Computed values

We ran HSE06 on the (010) double perovskite NbLuSr₂O₆ surface (8.7 Å slab) and found that its mean NN distance is 2.060 Å, its separation of the film's two opposite outermost atomic planes is 7.787 Å and its shortest interatomic distance is 1.832 Å. When the (001) low-temperature triclinic iridium ditelluride surface (8.5 Å slab) is calculated with r²SCAN, the surface energy per unit area is 0.6 J/m². We ran BEEF-vdW on the (100) tetragonal TaLaGe surface [No. 129] (8.1 Å slab) and found that its work function Φ is 3.5 eV. We ran SevenNet-0 (machine-learned potential) on CaYPd4Al2 [P-6m2] and found that its bulk modulus B0 is 84 GPa.